Computed values

Compound & Symmetry & Functional & Enthalpy of mixing ΔH$_{mix}$ from the R$\bar{3}$m end members GeP and SnP [meV/atom] \\
\hline
ordered Sn$_{0.75}$Ge$_{0.25}$P & C2/m & r2SCAN+D3(BJ) & 19.27 \\